Task: estimate the PBEsol, with HSE06's band energies result for In2 P4 Sn1 Zn1 (I-42m).
Answer: hole mobility weighted by the density-of-states effective mass to the power 3/2 130 cm²/(V s) and μh ⊥ c (tetragonal, trigonal or hexagonal) 260 cm²/(V s)

Q: What does PBEsol, with HSE06's band energies give for chalcopyrite MgSnP2?
A: The hole mobility weighted by the density-of-states effective mass to the power 3/2 is 74 cm²/(V s) and the μh ⊥ c (tetragonal, trigonal or hexagonal) is 120 cm²/(V s).

Task: estimate the PBEsol, with HSE06's band energies result for wurtsalt ZnZrN2 (P3m1).
Answer: hole mobility weighted by the density-of-states effective mass to the power 3/2 83 cm²/(V s) and μh ⊥ c (tetragonal, trigonal or hexagonal) 140 cm²/(V s)

Q: What does PBEsol, with HSE06's band energies give for Cd1 Mg1 P4 Si2 (I-4)?
A: The hole mobility weighted by the density-of-states effective mass to the power 3/2 is 74 cm²/(V s) and the μh ⊥ c (tetragonal, trigonal or hexagonal) is 140 cm²/(V s).